compound, space group, case, theory, result
Ag5Cu, -, "(010) thin film, ~8 Å slab cut parallel to {11-20} of the hexagonal parent structure, with Zn occupying the outermost Ag sites", HSE06, calculated band gap 0.0 eV
Cd2ZnS2Te, "Imm2, #44", "(100) face, 4.1 Å slab", sX-LDA, calculated smallest direct gap 2.449 eV